DFT results

crystal; system; functional; energy of the S = 1 state relative to the S = 0 state [kJ/mol]
gaseous Ru(C10H18N2P)2(nbd) (C10H18N2P has SMILES CC(C)(C)c1n[n-]c(C(C)(C)C)p1); from the crystal with space group P-1, 2 formula units per primitive cell, an ordered model of a disordered crystal; r²SCAN on an unrelaxed geometry taken from a crystal; 153